## Ti2CoIr2CuGa2 (P-4m2)
r²SCAN+SOC results
magnetocrystalline anisotropy coefficient: -0.30 MJ/m³
magnetic anisotropy ΔE: -0.20 meV per magnetic atom

## Sc3FeGa3Sn2 (P-62m)
r²SCAN+SOC results
magnetocrystalline anisotropy coefficient: 0.079 MJ/m³
magnetic anisotropy ΔE: 0.086 meV per magnetic atom

## V3Rh2Pt (Imma)
r²SCAN+SOC results
magnetocrystalline anisotropy coefficient: 0.78 MJ/m³
magnetic anisotropy ΔE: 0.13 meV per magnetic atom

## Zr2CoRh (Pmn21)
r²SCAN+SOC results
magnetocrystalline anisotropy coefficient: 0.031 MJ/m³
magnetic anisotropy ΔE: 0.013 meV per magnetic atom